Computed values

* Co₂NiSi₆ (space group P-3m1), (0001)-plane biaxial strain: -1.2%: PBEsol lowest optical phonon at the zone centre (negative if imaginary) 107.9 cm⁻¹
* Ga3Al3As5Sb (space group P3m1), -2% biaxial strain in the (0001) plane: r²SCAN volume 23.1 Å³ per atom
* ordered ScGa₀.₅Al₀.₅O₃ (space group Cm), at p = 7.5 GPa: PBE (remark: doubtful) hole mass (harmonic mean over directions) 5.296 m_e
* Sn2GeSi5 (space group Cmm2): GFN1-xTB (tight binding) lowest optical phonon at the zone centre (negative if imaginary) 50.99 cm⁻¹